Computed values

optB86b-vdW run on tellurium disulfide (TeS2) (space group P-3m1) finished: energy of formation = 0.0 eV per atom
r²SCAN+rVV10 run on Y8HfN8F2 (space group R-3m) finished: bulk modulus = 146 GPa
HSE06 run on MgZn2Mo2O9 (space group P21/m) finished: calculated band gap = 5.0 eV
r2SCAN run on (110) rocksalt lead telluride surface finished: surface energy = 0.3 J/m²
r2SCAN run on ScHfW3C5 (space group Pmma) finished: net moment = 0.0 μB per atom
r2SCAN run on K2InGaS4 (space group C2/c) finished: density = 3.04 g/cm³, energy above competing phases = 1 meV/atom, cohesive energy = 3.55 eV/atom
r2SCAN run on W3Re (space group Cmmm) finished: bulk modulus = 335 GPa
r2SCAN run on CsBa7Hf8N16 (space group Amm2) finished: volume = 18 Å³ per atom
HSE06 run on GdLu7Mo12O48 (space group P1) finished: calculated band gap = 4.6 eV
r2SCAN run on osarsite (OsAsS) (space group P21/c) finished: density = 10.03 g/cm³, energy above competing phases = -50 meV/atom, cohesive energy = 5.09 eV/atom [experiment: density = 10.07 g/cm³ (arsenopyrite type, 298 K, X-ray density)]
r2SCAN run on (103) CsZr2N3 surface (space group I4/mmm) finished: ionization potential = 2.5 eV
r2SCAN run on TiRuO4 (space group Cmmm), (010) surface finished: surface energy = 0.9 J/m²